Calculated properties

Task: estimate the LAK on r2SCAN geometries result for an O atom (bonded to 2 Ga and 1 Zn; 3.74 Å from the defect) at interstitial H (charge -1; as H on metal; nearest metals Zn at 1.7 Å, Ga at 1.7 Å, Ga at 2.6 Å, Ga at 2.6 Å and Ga at 3.3 Å) in amorphous Ga-Zn oxide (Ga:Zn = 5:1) (remark: such values missed their lab check; a learned potential made the glass; usually not the lowest form at this charge).
Answer: ¹⁷O NMR quadrupolar coupling parameter C_Q 5.23 MHz

Task: estimate the DFT (r2SCAN) result for an O atom (bonded to 2 In and 1 Ga; 3.19 Å from the defect) at an O vacancy (charge 0; the missing O was bonded to 3 In and 1 Ga; nearest metals In at 1.7 Å, In at 2.0 Å, In at 2.4 Å, Ga at 2.4 Å and Ga at 3.4 Å) in amorphous ternary oxide containing indium and gallium in a mole ratio of 1 to 1 (remark: such values missed their lab check; a learned potential made the glass).
Answer: ¹⁷O NMR quadrupolar coupling parameter C_Q 4.10 MHz and electric-field-gradient (EFG) asymmetry η 0.35